Simulation summary

CCSD(T)-corrected RPA+rSE//r2SCAN+rVV10 gives H2S adsorbed on α-cristobalite SiO2(101) with 4.9 NH2 per nm² (coverage 0.61 per nm², intact) (remark: not checked against measurements; the surface is metastable, as it has a lower form) an adsorption energy (negative if bound) of -0.40 eV.
RPBE-D3//r2SCAN+rVV10 gives SiMe3(NEt2) adsorbed on amorphous HfO2 with 6.7 OH per nm² (associative (non-dissociative) adsorption at 0.84 nm⁻²) (remark: not checked against measurements; one small patch, and a learned potential made the glass) an adsorption energy (negative if bound) of -1.14 eV.
rev-vdW-DF2//r2SCAN+rVV10 predicts that C2H2 adsorbed at the bare (0001) face of α-Al2O3 (associative (non-dissociative) adsorption at 0.73 nm⁻²) has an adsorption energy (negative if bound) of -0.97 eV.
RPBE-D3//r2SCAN+rVV10 gives CO adsorbed on Si(110), with one H on each top Si atom (coverage 0.80 per nm², intact) (remark: not checked against measurements) an adsorption energy (negative if bound) of -0.10 eV.
r2SCAN+rVV10//rev-vdW-DF2 gives RuOF4 adsorbed on Ru(0001) (remark: the same calculation in rev-vdW-DF2 missed its lab check) an adsorption energy E_ads (negative = bound) of -5.40 eV and a formation energy (reference phases: Ru(s), HF(g), H2O(g), H2(g)) of -0.53 eV.